| Crystal | System | Method | Remark | W 4f7/2 core-level binding energy relative to E$_F$ (calibrated against one experimental peak) [eV] | XPS chemical shift of W 4f7/2 from the substrate component [eV] |
|---|---|---|---|---|---|
| clean W(110) surface | surface W atom (bonded to 10 W, and to O of the adsorbate; 0.1 Å above the adsorbate-free surface's top heavy atom) beside the adsorbed product of the step AlMe2(OiPr) → AlMe(OiPr)* + Me*, coverage 0.88 per nm² | RPBE ΔSCF on r²SCAN+rVV10 geometries | its lab check passed, but had no case like this; the product may have lower forms | 31.45 | 0.06 |